Calculated properties

Calculations on the B1 MgS (001) surface (d_slab = 13.1 Å) with DFT-PBEsol yield an electron affinity χ of 2.88 eV.
Calculations on neutral antisite cadmium on the lead sublattice in PbCdBr4 [#10] (pure-element reservoirs, 24-atom supercell) with rev-vdW-DF2 yield an E_form of 0.15 eV.